Calculated properties

compound, space group, case, functional, remark, result
glassy GeO2, -, "reaction Ge-O + HBr → Ge-Br + H-O of one molecule with one Ge-O bond, site selected as typical, Ge–O distance 1.74 Å, first shell of 4 O for the attacked Ge and 2 Ge for the leaving O, Ge–O–Ge = 127°", transition-state theory on r2SCAN+rVV10, "not checked against measurements; a learned potential made the glass; rough, as the saddle's unstable mode wasn't resolved; the attacked bond doesn't fully break; a higher saddle may lie on the way; no tunnelling or back reaction", "log₁₀(k0/s⁻¹) at 25 °C, with the zero-point term absorbed into the prefactor k0 9.2; log10 of the first-order rate constant in s⁻¹ at 400 °C for a molecule adjacent to the bond 1.9; log10 per-bond rate (s⁻¹, equilibrated with 1 bar of gas, 400 °C) -0.9; log₁₀(k0/s⁻¹) at 400 °C, with the zero-point term absorbed into the prefactor k0 10.0; log10 of the first-order rate constant in s⁻¹ at 900 °C for a molecule adjacent to the bond 5.6; log10 per-bond rate (s⁻¹, equilibrated with 1 bar of gas, 900 °C) 1.6"
"monoclinic HfO2(-111), starting from the bare surface, with 2 Cl put in place of O at 0.8 per nm²", -, "recoil ejection of HfCl from the surface, Hf at z_top − 2.45 Å (z_top = highest atom), HfCl kicked as one unit along the outward normal with its shared ligands, bonded to the surface via 6 Hf-O and 1 Cl-Hf, A = 1.31 nm², T = 0 K, 19.76 eV recoil, single trajectory, fragment = kicked atoms + ligands that went with them − any that came off", r2SCAN molecular dynamics, -, magnetization inside the outgoing fragment's atomic spheres at 288.62 fs 0.00 μB
Ir(acac)(CO)2(a) → Ir(acac)(CO)(a) + CO(a) over Ir(211) carrying a preadsorbed H layer of 5.5 per nm², -, "1.82 nm² cell, acac: acetylacetonate", rev-vdW-DF2, this method missed its lab check on clean surfaces' barriers, "transition-state energy referenced to the vapor-phase reactant -2.86 eV; transition-state energy relative to that on the clean surface, both referenced to the gas phase 1.48 eV"
Al, Fm-3m, I trapped at a vacancy, RPBE on rescaled r2SCAN geometries, "not checked against measurements; the small cell strains the interstitial, raising its energy", log₁₀(N_vac/N_host) for a trapped I fraction of 0.5 at T = 100 °C -43.5; log₁₀(N_vac/N_host) for a trapped I fraction of 0.5 at T = 400 °C -23.6; log₁₀(N_vac/N_host) for a trapped I fraction of 0.5 at T = 800 °C -14.4